{"compound": "Heusler AlCo2Nb", "space_group": "Fm-3m, no. 225", "system": "(110) face, 8.3 Å thick", "method": "DFT-PBEsol", "DOS near E_F (about ±0.2 eV) [states/eV per atom]": 0.828, "spin polarization near the Fermi level [%]": 8.98, "maximum spin magnetic moment on a single atom [μB]": 0.469}
{"compound": "InAuSb", "space_group": "P3m1, no. 156", "system": "(11-20) face, 8.1 Å thick", "method": "DFT-PBEsol", "remark": "doubtful", "work function [eV]": 4.49}
{"compound": "Ni9TiSi2", "space_group": "P4/mmm, no. 123", "system": "neutral nickel vacancy (site 2 of 4), calculated in a cell of 48 atoms", "method": "DFT-PBEsol", "DOS near E_F (about ±0.4 eV) [states/eV per atom]": 0.601}
{"compound": "Zn2Pd9Mg", "space_group": "P4/mmm, no. 123", "system": "mercury substituting for zinc, 1 out of 8", "method": "DFT-r2SCAN", "energy of substitution [eV]": 0.78}